First-principles data

Within r²SCAN, tantalum phosphide (TaP) (P-6m2) (cell parameters taken from MoP) is found to have a density of states within about 0.2 eV of the Fermi energy of 0.148 states/eV per atom.